Crystal; Symmetry; Case; Functional; Remark; Result; measured
Ru2PSb; Pmn21, orthorhombic; -; PBEsol; -; density of states within about 0.2 eV of the Fermi level 0.545 states/eV per atom; -
TiCu(11-20) slab; P-6m2, hexagonal; t_film = 5.4 Å; PBEsol; -; density of states within about 0.2 eV of the Fermi level 1.340 states/eV per atom; -
Sr2FePtO6; P4/mmm, tetragonal; -; SevenNet-l3i5 (machine-learned potential); -; volume 12.7 Å³/atom; -
MgCdZnTe3; P3m1, trigonal; Bi_Te defect (next to 4 Cd), on 1 of 18 sublattice sites; r2SCAN; -; "lattice constant a 4.484 Å; lattice constant c 22.46 Å; mean distance from the doped site to its 4 nearest neighbours 2.834 Å; change in volume per atom 0.222 %"; -
R-Nb2O5; C2/m; -; PBE; doubtful: it includes the strain energy of another functional's geometry; energy of formation -2.67 eV/atom; Nb2O5 (phase not stated): formation enthalpy = -463.2 kcal/mol, or -2.869 eV/atom (298 K)
Li4RhH4; I4/m, tetragonal; Li_i⁰ defect, 36-atom supercell, referenced to the pure elements; PBEsol; -; defect formation energy 1.56 eV; -
monoclinic ZrO2(001) slab; -; t_film = 10.6 Å; PBEsol; -; electron affinity 3.28 eV; ZrO2 (phase not stated): electron affinity = 2.5 eV
InGaPSb; Pmc21; -; PET-MAD-S 1.6+D3(BJ) (machine-learned potential); -; energy of formation -0.28 eV/atom; -